DFT results

compound  system  method  remark  result
beta-gallium oxide  Ca-Cl pair (Ca_Ga–Cl_O), charge 0, on the Ga site with 6 O at 1.94 to 2.07 Å and the O site with 3 Ga at 1.84 to 1.94 Å, atom: Ga with 3 O at 1.80 to 1.82 Å and 1 Cl at 2.24 Å, 2.2 Å from the defect  r²SCAN ΔSCF  such values missed their lab check, which had only other elements  Ga 2p XPS chemical shift vs. the equivalent site in the defect-free crystal 0.71 eV; Ga 2p core-level binding energy shift relative to the average over Ga sites in the perfect crystal 0.76 eV; initial-state term of ΔEB(Ga 2p) (defective minus perfect crystal, same site) 0.85 eV; final-state term of the Ga 2p CLS (referenced to the equivalent site in the defect-free bulk) -0.14 eV
Al0.25Ga0.75N capped with Si3N4 on its polar surfaces  Ga atom (bonded to 3 N at 1.85 to 1.99 Å; 1.9 Å from the defect's centre; 1.4 Å into the Al0.25Ga0.75N from the interface at the N face (000-1) of Al0.25Ga0.75N) at an N vacancy (charge +1; 0.8 Å into the Al0.25Ga0.75N from the interface at the N face (000-1) of Al0.25Ga0.75N) in a stack  PBEsol ΔSCF on HSE06 geometries  atoms' shifts narrowly missed their lab check; one small model of the interface  Ga 2p core-level shift relative to the same atom in the defect-free structure 0.44 eV; Ga 2p binding-energy shift excluding final-state screening, vs. the same atom with no defect 0.83 eV; Ga 2p chemical shift due to final-state effects, relative to the same atom in the defect-free system -0.39 eV